Computed values

Calculations on a free-standing (111) film of 5 cation layers cut from polar orthorhombic (Pca21) HfO2 (polar axis c, at +1.5% biaxial strain, bare) with r2SCAN+rVV10 (remark: not checked against measurements) yield an in-plane stress along the cell's 7.21 Å edge (of the equally strained bulk crystal, positive if tensile) of 5.54 GPa, an in-plane stress perpendicular to the cell's 7.21 Å edge (of the equally strained bulk crystal, positive if tensile) of 5.96 GPa and an in-plane shear stress magnitude along the cell's 7.21 Å edge (of the equally strained bulk crystal) of 0.56 GPa.